* amorphous HfO2 with 6.7 OH/nm², (cyclopentadienyl)indium adsorbed, 1.19 nm² of surface per supercell: r²SCAN+rVV10 (remark: one patch of a glass that a learned potential made) shortest distance from the molecule's In to the surface's Hf 3.91 Å, Δd_max(In–C)/d0 upon adsorption 5 %, net Bader charge on the adsorbed molecule 0.03 e